At the ωB97M-V/SMD//B3LYP-D4 level, the aqueous cleavage of the Ga-N bond of [Ga(OH)3-NH2]⁻ (a cluster model of GaN in an alkali) by acid hydrolysis with H3O⁺ (3 further explicit waters, etchant at 1 mol/L, hydrolysis) (remark: this method missed its lab check; includes the metal's uptake of water; the metal may hold too few waters) shows a Gibbs energy of the reactant complex relative to the separated reactants (25 °C) of -96.3 kJ/mol, a Gibbs energy of the transition state relative to the separated reactants (Ga-N breaks, 25 °C) of -57.4 kJ/mol and a Gibbs energy of the product complex relative to the separated reactants (25 °C) of -91.4 kJ/mol. At the r²SCAN+rVV10 level, wurtzite AlN with Lu on 25% of the cation sites (stress-free, one quasi-random Al36Lu12N48 cell) shows a static permittivity perpendicular to c (at fixed strain) of 8.97 and a static permittivity along c (at fixed strain) of 11.44. According to r2SCAN, monoclinic (P21/c) ZrO2 with Se on 6.25% of the anion sites (stress-free, Zr32O60Se4 cell) has a mean static permittivity (at fixed strain) of 24.2, a lowest principal static permittivity (at fixed strain) of 19.5, a middle principal static permittivity (at fixed strain) of 26.4 and a highest principal static permittivity (at fixed strain) of 26.9. According to r²SCAN+rVV10, a free-standing (001) film of 12 cation layers cut from polar orthorhombic (Pca21) ZrO2 (polar axis c, bare, faces named by its polarization as cut) (remark: not checked against measurements; the film left that phase as it relaxed, and what it became depends on the search) has a spacing between cation layers 7 and 8 (counted from the polarization's positive face) of 2.326 Å, a spacing between cation layers 8 and 9 (counted from the polarization's positive face) of 2.846 Å, a spacing between cation layers 9 and 10 (counted from the polarization's positive face) of 2.319 Å, a spacing between cation layers 10 and 11 (counted from the polarization's positive face) of 2.850 Å and a spacing between cation layers 11 and 12 (counted from the polarization's positive face) of 2.276 Å.